crystal & symmetry & method & result \\
\hline
4H-ZnS & - & r2SCAN with spin–orbit coupling & valence-band Δ$_{SO}$ 0.055 eV; spin-splitting energy ΔE (VB) 0.00 meV; conduction-band spin splitting Δ$_{c}$ 0.00 meV \\
Mg$_{6}$HfS$_{8}$ & Fm$\bar{3}$m, no. 225 & r2SCAN with spin–orbit coupling & valence-band Δ$_{SO}$ 0.15 eV; spin-splitting energy ΔE (VB) 0.00 meV; linear spin-splitting coefficient for holes 0.00 eV Å; conduction-band spin splitting Δ$_{c}$ 0.00 meV; spin-splitting strength α in the conduction band 0.00 eV Å \\
stannite Cu$_{2}$CdGeS$_{4}$ & - & r2SCAN with spin–orbit coupling & valence-band Δ$_{SO}$ 0.053 eV; spin-splitting energy ΔE (VB) 0.00 meV; conduction-band spin splitting Δ$_{c}$ 0.00 meV; spin-splitting strength α in the conduction band 0.08 eV Å \\
Sr$_{5}$CaO$_{6}$ & C2/m, no. 12 & r2SCAN with spin–orbit coupling & valence-band Δ$_{SO}$ 0.058 eV; spin-splitting energy ΔE (VB) 0.00 meV; linear spin-splitting coefficient for holes 0.00 eV Å; conduction-band spin splitting Δ$_{c}$ 0.00 meV; spin-splitting strength α in the conduction band 0.00 eV Å \\
antiperovskite K$_{3}$OBr & - & r2SCAN with spin–orbit coupling & valence-band Δ$_{SO}$ 0.023 eV; spin-splitting energy ΔE (VB) 0.00 meV; linear spin-splitting coefficient for holes 0.00 eV Å; conduction-band spin splitting Δ$_{c}$ 0.00 meV; spin-splitting strength α in the conduction band 0.00 eV Å \\
chalcopyrite MgSnSb$_{2}$ & - & r2SCAN with spin–orbit coupling & valence-band Δ$_{SO}$ 0.65 eV; spin-splitting energy ΔE (VB) 1 meV; linear spin-splitting coefficient for holes 0.17 eV Å; conduction-band spin splitting Δ$_{c}$ 1 meV; spin-splitting strength α in the conduction band 0.25 eV Å \\
Fr$_{2}$ICl & R$\bar{3}$m & r2SCAN with spin–orbit coupling & valence-band Δ$_{SO}$ 0.95 eV; spin-splitting energy ΔE (VB) 0.00 meV; linear spin-splitting coefficient for holes 0.00 eV Å; conduction-band spin splitting Δ$_{c}$ 0.00 meV; spin-splitting strength α in the conduction band 0.00 eV Å \\
Ag$_{2}$Ga$_{2}$Te$_{3}$Se & C2, no. 5 & r2SCAN with spin–orbit coupling & valence-band Δ$_{SO}$ 0.57 eV; spin-splitting energy ΔE (VB) 26 meV; linear spin-splitting coefficient for holes 0.54 eV Å; conduction-band spin splitting Δ$_{c}$ 6 meV; spin-splitting strength α in the conduction band 0.50 eV Å \\